DFT results

formula	system	functional	remark	C_Q(¹⁷O) [MHz]
amorphous InGaZnO4	O atom (bonded to 4 Zn; 3.18 Å from the defect) at an O vacancy (charge 0; the missing O was bonded to 2 In and 2 Zn; nearest metals In at 1.7 Å, Zn at 1.8 Å, In at 2.4 Å, Ga at 3.0 Å and Zn at 3.5 Å)	LAK on r2SCAN geometries	such values missed their lab check; a learned potential made the glass; includes a lasting rearrangement of the glass	2.25